{"compound": "InGa2As2Sb", "space_group": "Cm", "system": "Ge substituting for Ga, under -1% of biaxial strain in the (001) plane (on the ordered crystal's own axes), 1 in 10", "method": "LDA", "remark": "doubtful: it includes the strain energy of another functional's geometry", "ΔE_sub [eV]": 0.98}
{"compound": "BeCdSSe", "space_group": "R3m", "system": "(11-20) surface, 5.8 Å film", "method": "PBE0@PBE", "calculated E_g (direct) [eV]": 3.949}